Calculations on a Si dangling bond (backed by two N and one O) with added O near the interface of Si4O5N2 on Si(001) (4.1 Å into the amorphous Si4O5N2 from interface 1) with HISS (remark: one site in one model; the site was built around H, so may be tight; a lower structure may be missing; the passivant also bonds to other atoms; its rebonding leaves an atom further out short of a bond; not checked against measurements) yield a binding energy with respect to atomic O (positive = exothermic binding), q = +1 → +1 of 6.81 eV, a binding energy with respect to atomic O (positive = exothermic binding), q = 0 → 0 of 6.53 eV, a binding energy with respect to atomic O (positive = exothermic binding), q = -1 → -1 of 6.91 eV, an E_bind (isolated O atom reference, EF = E_VBM(Si), > 0 if bound) of 6.81 eV, a binding energy referenced to a single O atom in vacuum (Fermi level midway between the Si VBM and CBM, positive for exothermic binding) of 6.53 eV and a BE relative to gas-phase atomic O (EC − EF = 0 in Si, positive = favorable binding) of 6.64 eV.